DFT results

Compound & Symmetry & Case & Functional & Result \\
\hline
FeAu₂In & Pmmm & +1.5% uniaxial strain along [100] & BEEF-vdW & computed E_g 0.00 eV \\
Ga₆AlP₆As & R3m & at 2 GPa & DFT-HSE06 & ΔV/V -2.104 % \\